Computed values

Crystal, Symmetry, Case, Functional, Remark, Result
In2GaP3, I-4m2, -, DFT (LDA), -, volume 23 Å^3/atom
cubic perovskite strontium stannate, -, constrained to the BaSnO₃ lattice, DFT-PBE, doubtful, m_h* (harmonic average over directions) 1.047 m_0
SnZnO2, P4mm, -, DFT-r2SCAN, -, calculated E_gap 1.1 eV
yttrium orthoaluminate (YAlO₃), "R3̄c, rhombohedral", biaxially strained by -1% in the (0001) plane, rSCAN, -, calculated E_gap 5.7 eV